Calculated properties

At the r2SCAN level, V_O with added H near the a-Al2O3/a-InGaZn4O7 interface (0.4 Å into the a-Al2O3 from interface 2) (remark: one site in one model; a nearby site is lower; a lower state of another sort isn't counted; includes a wider rearrangement of the stack; an unsure charge correction; a lower structure may be missing; the passivant doesn't stay bonded at the defect; not checked against measurements) shows a binding energy (positive if bound) relative to interstitial H 4.5 Å into the amorphous Al2O3 (Fermi level at the VBM of amorphous InGaZn4O7) of 0.14 eV and a binding energy (positive if bound) relative to interstitial H 4.5 Å into the amorphous Al2O3 (Fermi level at the CBM of amorphous InGaZn4O7) of 0.14 eV.